## 4H-SiC:S (P63mc, 1.56% of C sites, [S] = 7.6×10²⁰ cm⁻³), ordered neutral dopant array, h-type site with 4 silicon neighbours, undoped r2SCAN cell, mirror (m) site symmetry, no spin-orbit coupling
TASK on r²SCAN geometries results
remark: not checked against measurements; another form is close in energy, and other methods may prefer it; one dopant per cell can't show mixed charge states
number of delocalized host-band carriers per dopant atom: 0.00

## bare GaN (10-10) substrate, Cl atom (bonded to Ga of the surface) of reacted SiCl4 (split into Cl3Si (on Ga and N) and Cl (on Ga)), 1.01 nm⁻² coverage
PBEsol ΔSCF on r²SCAN+rVV10 geometries results
remark: its lab check passed, but had no case like this; other products may be lower
BE(Cl 2p3/2) relative to E$_{vac}$ of the surface prior to adsorption (single-line experimental calibration): 203.41 eV

## O vacancy near the interface of HfO2/SiO2 on Si(001) (model 2), 1.0 Å into a-SiO$_2$ from interface 3, where SiO$_2$ meets HfO$_2$ (second interface), site with 2 bonds to Si
HISS results
remark: one site in one model; not converged with the cell's size; the same calculation in HSE06 missed its lab check
effective electron correlation energy, U_eff, of the defect in charge state +1: -0.85 eV

## amorphous Ga-Zn mixed oxide with a molar Ga-to-Zn ratio of 1:1, O atom (neighbours Ga at 1.86 Å (which has 4 O), Ga at 1.86 Å (5 O), Zn at 2.21 Å (4 O), Zn at 2.27 Å (5 O); 2.61 Å from the defect) at an O vacancy (charge +2; the missing O was bonded to 2 Ga and 1 Zn; nearest metals Zn at 1.5 Å, Ga at 2.1 Å, Ga at 2.9 Å, Zn at 3.1 Å and Ga at 3.3 Å), 1 eV broadening applied, energy calibrant: measured ZnO peak
r²SCAN with half a core hole results
remark: such values missed their lab check; a learned potential made the glass; includes a lasting rearrangement of the glass
leading-edge position of the O K-edge XAS at σ$_{abs}$ = 0.25 Mb: 532.32 eV
center of mass of the O K-edge XAS spectrum between 528 and 548 eV: 538.98 eV
E$_{peak}$ (O K-edge XAS, peak 1 of 3): 535.4 eV
E$_{peak}$ (O K-edge XAS, 2nd of 3 peaks): 540.6 eV
O K-edge XANES peak position (peak 3 of 3): 543.4 eV